[ωB97M-V//r²SCAN+rVV10] amorphous SiO2 with 4.1 OH per nm², reaction [C2H2N3]* + HfCl4 → Cl* + [C2H2N3]HfCl3 at a full inhibitor layer of 1,2,4-triazole (bound by triazole + OH* → C2H2N3* + H2O; 3.4 per nm²), 1.45 nm² cell (remark: not checked against measurements; one patch of a glass that a learned potential made; the slab has a lower form): reaction energy (from the separated reactants to the adsorbed products) = -0.71 eV, reaction energy (from the separated reactants to the separated products) = 0.25 eV